DFT results

[DFT (r2SCAN)] Mn solute at the Σ9 (111)/(-1-15)[1-10] asymmetric tilt GB in fcc Cu, 1 solute atom per 1.00 nm² (remark: not checked against measurements): free-surface segregation energy from a substitutional site in bulk Cu (negative if bound) (solute left where the cleavage finds it) = -0.12 eV